DFT results

According to PET-MAD (a learned potential), the (202̄3) ruthenium grain boundary containing an interstitial carbon impurity in cavity 3 has a segregation energy normalized by the number of defects of -0.362 eV and a grain boundary excess volume of 0.437 Å.

At the PET-MAD (a learned potential) level, a Σ5(210) grain boundary in Cu with S at interstitial site 1 (2-fold supercell) shows a segregation energy normalized by the number of defects of -0.799 eV, a grain boundary excess energy of 0.524 J/m^2 and a grain boundary excess volume of 0.784 Å.

At the r²SCAN level, a Σ3 twist (110) grain boundary in Cu with C for its roomy atom and S for its tight atom shows a segregation energy normalized by the number of defects of -0.64 eV, a grain boundary excess energy of 0.0650 J/m^2, a grain boundary excess volume of 1.03 Å and a specific resistance AR of 0.9906 fΩ m².

At the PET-MAD (a learned potential) level, a Σ5(310) grain boundary in Cu with O for its roomy atom shows a segregation energy normalized by the number of defects of -0.595 eV, a grain boundary excess energy of 0.473 J/m^2 and a grain boundary excess volume of 1.08 Å.

At the PET-MAD (a learned potential) level, a Σ13(510) grain boundary in W with B in hole 1 and its roomy atom taken out shows a segregation energy normalized by the number of defects of -1.71 eV and a grain boundary excess volume of 1.15 Å.

According to r2SCAN (mesh ang: 32), a Σ9(221) grain boundary in Co with P in hole 1 has a segregation energy normalized by the number of defects of -0.487 eV and a grain boundary excess energy of 0.888 J/m^2.

At the r²SCAN level, the carbon-decorated Σ11(332) boundary in copper (interstitial site no. 1, supercell of 2 base cells) shows a segregation energy normalized by the number of defects of -1.03 eV and a grain boundary excess volume of 0.267 Å.

According to r2SCAN, a Σ5(310) grain boundary in Co with P in hole 1 and B in hole 3 has a segregation energy normalized by the number of defects of -1.64 eV and a grain boundary excess energy of -1.25 J/m^2.

At the PET-MAD (a learned potential) level, the Ru(202̄1) GB with O_Ru at the expanded site shows a segregation energy normalized by the number of defects of -0.314 eV, a grain boundary excess energy of 0.614 J/m^2 and a grain boundary excess volume of 0.695 Å.

At the r²SCAN level, the hydrogen-decorated Σ11(113) boundary in rhodium (interstitial site no. 1, supercell of 2 base cells) shows a segregation energy normalized by the number of defects of -0.169 eV, a grain boundary excess energy of 0.388 J/m^2 and a grain boundary excess volume of 0.173 Å.

At the PET-MAD (a learned potential) level, a Σ11(113) grain boundary in Ir with S for its roomy atom, in a 2-fold cell shows a segregation energy normalized by the number of defects of -0.51 eV, a grain boundary excess energy of 0.119 J/m^2 and a grain boundary excess volume of 0.782 Å.

At the r²SCAN level, a Σ9(114) grain boundary in Mo with S at interstitial site 1, C at interstitial site 3 and S at the tight substitutional site shows a segregation energy normalized by the number of defects of -2.16 eV, a grain boundary excess volume of 1.57 Å and a specific resistance AR of 1.704 fΩ m².